Simulation summary

1. ordered Mg$_{0.5}$Zn$_{0.5}$O (P3m1), P3m1 ordering, 50% unlike pairs: PBE+D3 (remark: doubtful: it includes the strain energy of another functional's geometry) energy relative to the P3m1 order with 33% unlike pairs -2.397 meV/atom
2. Ga$_3$PAs$_2$ (P3m1), P3m1 ordering, 17% unlike pairs: PET-OMAD-S (machine-learned potential) energy relative to the P3m1 order with 33% unlike pairs 0.108 meV/atom
3. MgZn$_2$O$_3$ (P6$_3$mc): DFT (PBE) (remark: doubtful: it includes the strain energy of another functional's geometry) energy relative to the P3m1 order with 33% unlike pairs 0.204 meV/atom
4. Cd$_3$SeTe$_2$ (P6$_3$mc): DFT (PBEsol) energy relative to the P3m1 order with 33% unlike pairs -0.005 meV/atom
5. SnSiGe2 (P3m1), P3m1 order with 17% unlike pairs: PET-OMAD-S (machine-learned potential) energy relative to the P3m1 order with 33% unlike pairs -1.394 meV/atom
6. CdZn$_2$Se$_3$ (P6$_3$mc): Stillinger-Weber (force field) energy relative to the P3m1 order with 33% unlike pairs 0.000 meV/atom
7. ordered Ga$_{0.5}$Al$_{0.5}$N (P3m1), P3m1 ordering, 17% unlike pairs: DFT (PBEsol) energy relative to the P3m1 order with 33% unlike pairs -1.068 meV/atom
8. Ga$_2$AlN$_3$ (P6$_3$mc): DFT (PBE) (remark: doubtful: it includes the strain energy of another functional's geometry) energy relative to the P3m1 order with 33% unlike pairs -0.067 meV/atom